Simulation summary

Formula; Symmetry; Functional; Remark; E_form [eV/atom]
monoclinic Al3 As2 In3 Sb4; Cm; DFT-PBEsol; doubtful: it includes the strain energy of another functional's geometry; -0.11